{"compound": "Mg2AlBiO6", "space_group": "No. 146", "method": "r²SCAN", "V/N [Å3/atom]": 10.6}
{"compound": "Ti3Al7", "space_group": "C2/m", "system": "-1.2% biaxial strain in the (001) plane", "method": "EAM (force field)", "V/N [Å3/atom]": 16.4}